DFT results

[rev-vdW-DF2] reaction NiH(tmeda)Cl* → Ni(tmeda)Cl* + H* on Al-terminated NiAl(100), tmeda: tetramethylethylenediamine: Ni-H distance in the transition state (breaking bond) = 2.93 Å, magnitude of the transition state's imaginary frequency (rigid slab) = 443 cm-1, net Bader charge on the adsorbate in the transition state = -2.52 e, zero-point correction to the forward barrier = -0.07 eV